At the DFT-HSE06 level, the (110) surface of Hf2TaNi (space group P4/mmm) (13.2 Å film) shows a density of states within about 0.2 eV of the Fermi level of 0.639 states/eV per atom.
According to SG4, a (11-20) slab of Pt3SrBa3 (space group #148) (9.3 Å thick) has a density of states within about 0.2 eV of the Fermi level of 0.547 states/eV per atom.
At the DFT-PBEsol level, a (001) slab of AgHf (space group #129) (6.5 Å thick) shows a density of states within about 0.2 eV of the Fermi level of 1.966 states/eV per atom.
At the DFT-HSE06 level, a (110) slab of Au4PtSc5 (space group #123) (4.7 Å thick) (remark: doubtful) shows a density of states within about 0.2 eV of the Fermi level of 0.698 states/eV per atom.
According to DFT-PBEsol, RhCuSrSb2 (space group #129) has a density of states within about 0.2 eV of the Fermi level of 0.432 states/eV per atom.
According to HSE12+SOC, a (100) slab of PtCuCaGe2 (space group #119) (6.3 Å thick) (remark: doubtful) has a density of states within about 0.2 eV of the Fermi level of 0.404 states/eV per atom.
According to DFT-PBEsol, a (10-11) slab of Ni2Co2Fe (space group #166) (6.4 Å thick) has a density of states within about 0.2 eV of the Fermi level of 1.184 states/eV per atom, a spin polarisation near the Fermi level of -73.50 % and a largest spin moment on one atom of 2.769 μB.
According to DFT-r2SCAN, a (110) slab of In2YBa (space group #123) (11.0 Å thick) has a density of states within about 0.2 eV of the Fermi level of 0.489 states/eV per atom.